{"formula": "BaCaTiO4", "sg": "Cmcm, orthorhombic", "xc": "DFT-r2SCAN", "magnetic moment [μB/atom]": 0.00}
{"formula": "CsAg2PS4", "sg": "I222", "xc": "DFT-HSE06", "calculated band gap [eV]": 2.46}
{"formula": "CrP2O6", "sg": "C2, monoclinic", "case": "double counting: following, kelvin: 600", "xc": "PBEsol+DMFT at 600 K, paramagnetic", "largest long-time local moment (z component, paramagnetic DMFT) [μ_B]": 3.9, "maximum root-mean-square z component of the instantaneous local moment in DMFT [μ_B]": 3.97}
{"formula": "CoNi4Zn2Al3", "sg": "P4/mmm", "xc": "DFT-r2SCAN", "compression modulus [GPa]": 173}
{"formula": "TlFeSe2", "sg": "Fdd2", "xc": "r²SCAN+rVV10", "enthalpy of formation [eV atom⁻¹]": -0.39}
{"formula": "KBa4Sb3O", "sg": "I4/mcm, tetragonal", "xc": "DFT-HSE06", "calculated minimum vertical gap between the valence and conduction bands [eV]": 1.70}
{"formula": "Tm2Pd2In", "sg": "P4/mbm, tetragonal", "xc": "DFT-r2SCAN", "enthalpy of formation [eV atom⁻¹]": -0.96}
{"formula": "Cs2MgMnF6", "sg": "Fm-3m", "xc": "r²SCAN+U", "remark": "the magnetic order is undecided", "maximum on-site magnetic moment [μ_B]": 4.35, "μ0M [T]": 0.00, "energy advantage of parallel spin alignment over the best alternative arrangement [meV per magnetic atom]": 0.0}